With LDA, we obtain for TaMoSSe3 [P3m1] (remark: doubtful: it includes the strain energy of another functional's geometry) a formation energy of -0.9 eV per atom.
With r2SCAN+D4, we obtain for Bi3SbTe4S2 [Pm] (remark: doubtful: it includes the strain energy of another functional's geometry) a formation energy of -0.3 eV per atom.